First-principles data

Hf₃P (space group #63), (010) surface, 10.2 Å thick layer by HSE06 hybrid DFT (remark: doubtful: it includes the strain energy of another functional's geometry) → surface formation energy 2.05 J/m²
BaNiSi, (001) film, about 8 Å thick (on the ordered crystal's own axes), with Pb for the outermost Si by BEEF-vdW → calculated band gap 0.00 eV
ordered Mg₀.₅Zn₀.₅Ni₂ (space group #216), neutral Ni on the Zn site (NiZn), simulation box of 24 atoms by r2SCAN+rVV10 → density of states N(E) averaged over approximately EF ± 0.4 eV 0.972 states/eV per atom
KCl₂ (space group #12), (010) surface, 6.5 Å thick layer by DFT-LDA → IP 5.79 eV
TiPt₄Se₅Te₅ (space group #156), S on the Te site (STe) (site 2 of 5), 1/15 substitution by HSE06+D3(BJ) → density of states N(E) averaged over approximately EF ± 0.4 eV 0.266 states/eV per atom, spin polarisation of the electronic states near the Fermi level 21.59 %, total magnetization of the cell 0.858 Bohr magnetons, largest local spin magnetic moment μ_spin 0.288 Bohr magnetons
BaY₂S₃ (space group #164) by optPBE-vdW → density of states N(E) averaged over approximately EF ± 0.2 eV 0.396 states/eV per atom
Ag₂CuSiS₄ (space group #82), Sb on the Si site (SbSi), 1/4 substitution by r2SCAN meta-GGA → unit-cell parameter a 5.627 angstrom, c lattice constant 10.44 angstrom, mean distance between the dopant and its 4 nearest neighbours 2.390 angstrom, per-atom volume change ΔV/V0 2.656 %
Fe₉PtPd₂ (space group #164) by MACE-MPA-0 (machine-learned potential) → Hill-averaged shear modulus GH 40.24 GPa, E_VRH 110.7 GPa, elastic constant C11 237.1 GPa, elastic constant C12 115.9 GPa, elastic constant C13 91.43 GPa, elastic constant C33 259.1 GPa
KRbSn₂SO₂ (space group #12) by MACE-MPA-0 (machine-learned potential) → atomic volume 27.3 Å³/atom
Ba₃Sr₂Pd (space group #71), (100) surface, 8.7 Å thick layer by r2SCAN+SOC → density of states N(E) averaged over approximately EF ± 0.2 eV 0.989 states/eV per atom
Ac2CoSnO6 (space group C2/m), neutral O vacancy (5-fold site), 30-atom cell by r2SCAN meta-GGA (remark: not the ground state) → largest host-atom relaxation distance 0.323 angstrom
B₂PSb (space group #160) by LAK (remark: doubtful: it includes the strain energy of another functional's geometry) → ΔHf 0.12 eV per atom